DFT results

According to r2SCAN+rVV10//rev-vdW-DF2, the reaction Rh(CH2CHCH2)3* → Rh(CH2CHCH2)2(CH2CHCH)* + H* on Rh(111) precovered with 5.1 H per nm² (1.57 nm² cell) (remark: the same calculation in rev-vdW-DF2 missed its lab check on clean surfaces' barriers; the barrier may be far too high, as the path may not begin at the reactant's lowest pose; the barrier may be too low, as DFT didn't follow the whole path; any barrier to entering the layer is left out; the slab's lower magnetic state isn't used) has a transition-state energy referenced to the vapor-phase reactant of -0.98 eV.
At the PBEsol on HSE06 geometries level, Ga on the Ti site paired with Ga on the Ti site in rutile (TiO$_2$) (charge -1, spin 1/2, about C2 symmetry, nucleus: Ti with 6 O at 1.82 to 2.16 Å, 2.16 Å from the atom with the most spin) (remark: this charge is never the stable one) shows an isotropic hyperfine parameter a for ⁴⁷Ti of 1.68 MHz, a dipolar hyperfine constant T for ⁴⁷Ti (A∥ = a$_{iso}$ + 2T) of -0.14 MHz, a ⁴⁷Ti QCC of -6.84 MHz and a N↑ − N↓ in the atom's Voronoi cell of -0.018 electrons.
According to r2SCAN+rVV10, 4H-SiC(000$\bar{1}$) (top C atoms each bonded to one H) after replacing 12.2 H/nm² with Br (lateral cell area of 0.98 nm²) (remark: a rebuilt layer, which a real surface needn't reach; on the hexagonally stacked one of this polytype's two terraces) has a mean QTAIM (Bader) atomic charge of added Br bonded to 1 Si of -0.71 e and a mean length of the Br-Si bonds formed by added Br with Si coordination number 1 of 2.171 Å.
At the BEEF-vdW + harmonic transition-state theory on rescaled rev-vdW-DF2 geometries and vibrations level, outward diffusion of H at the Pt(111) surface (the most weakly bound atom of an adsorbed layer of 10.6 H atoms/nm² (5 per cell), with the others left on the surface, from its most stable site up to 2.15 Å deep to that on the surface, no tunneling) (remark: not checked against measurements) shows a common logarithm of the first-order rate constant (s⁻¹) at 200 °C of 11.6, a common logarithm of the first-order rate constant (s⁻¹) at 300 °C of 11.9 and a common logarithm of the first-order rate constant (s⁻¹) at 400 °C of 12.1.
At the HSE06 on r2SCAN geometries level, an In atom (bonded to 6 O; 3.89 Å from the defect) at an O vacancy (charge 0; the missing O was bonded to 2 In and 1 Ga; nearest metals In at 1.6 Å, Ga at 1.8 Å, In at 2.7 Å, Ga at 3.0 Å and Ga at 3.3 Å) in In-Ga-O in the amorphous phase (In:Ga at. ratio 1:2) (remark: such values missed their lab check, which had only other elements; a learned potential made the glass) shows a C_Q(¹¹⁵In) of -199 MHz.
According to HSE06, C on Al's site next to Ga on Al's site in alpha-Al2O3 (space group R-3c) (in its lowest form at each charge) (remark: the supercell may bias an open shell's anisotropy; not checked against measurements) has a lowest of the three principal elastic dipole components, charge +3, Fermi level pinned to the VBM (positive = lattice dilation) of 2.1 eV, an intermediate principal double-force moment of the defect (elastic dipole, positive = expansive), charge +3, Fermi level at the top of the valence band of 3.6 eV and a highest elastic dipole principal value for the defect with charge +3, Fermi level at the top of the valence band (expansion positive) of 35.1 eV.
At the r2SCAN on r2SCAN+rVV10 geometries level, a C atom (in C3CoO3; bonded to O and Co, and to Si and Ti of the surface) of reacted Co(CO)3(NO) (split into C3CoO3 (on Si and Ti), N (on Si and Ti) and O (on Si and Ti)) on bare C54-TiSi2(001) (coverage 0.64 per nm²) (remark: the thin slab distorts; the surface is metastable, as it has a lower form; other products may be lower) shows a Bader atomic charge q(C) in the electronic ground state of 0.18 e, a QTAIM charge of C in the presence of the core hole, including the hole's charge of -0.45 e and a gain in QTAIM electron population of the adsorbate due to the core hole (exaggerates the charge transfer) of 1.01.
At the DD-RSH-CAM level, Nb on the Ga site in ordered Ga$_{0.25}$Al$_{0.75}$P (space group P$\bar{4}$3m, #215) (alloy with an ordered atomic arrangement) shows a minimum Nb–P interatomic distance in charge state +2 of 2.39 Å, an off-center displacement of Nb (charge state +2) of 0.02 Å, a minimum Nb–P interatomic distance in charge state +1 of 2.43 Å, an off-center displacement of Nb (charge state +1) of 0.02 Å, a minimum Nb–P interatomic distance in charge state 0 of 2.46 Å and an off-center displacement of Nb (charge state 0) of 0.01 Å.
At the HSE06 level, a Si dangling bond (backed by two C and one N) with B in place of the Si near the interface of nitrided SiO2 on 4H-SiC(11-20) (0.7 Å into the 4H-SiC from interface 2) (remark: one site in one model; this method missed its lab check) shows an isotropic B-11 hyperfine coupling constant of the atom with the largest spin density, charge state -1 of 41.7 MHz.
According to B3LYP-D4/C-PCM, the third transition state in the aqueous cleavage of the Si-Si bond of SiF3-SiH3 (a cluster model of silicon) by F⁻ with NH4⁺ (3 further explicit waters, etchant at 1 mol/L, its parts already together, associative path; at this point: Si-Si breaks) has a silicon–silicon separation along the bond to the leaving group of 3.712 Å and an imaginary frequency magnitude of 42 1/cm.
According to r2SCAN+rVV10, the band of the bend of CH bonded to two C and Ru (mixed with the C-C stretch of CH bonded to two C and Ru; the 4th highest in wavenumber of 8 such; 2 modes per cell) at the reacting site after the step Ru(chd)(CO)3 → Ru(chd)(CO)2* + CO (chd = 1,3-cyclohexadiene) on low-cristobalite SiO$_2$(101) (single-silanol coverage: 4.9 nm⁻²) (lateral cell size 1.6 nm²) (remark: the product may have lower forms) has a proportion of the band due to the named motion of 56 %.
At the r2SCAN+rVV10 level, the reaction HfCl4 → HfCl3* + Cl* (dissociative adsorption) on bare Ta(110) (1.23 nm² cell) shows a ZPE(adsorbed state before reaction) − ZPE(separated reactants) of 0.01 eV and a zero-point vibrational contribution to the energy of reaction, with the separated reactants as the zero of energy and the product as the final state of 0.02 eV.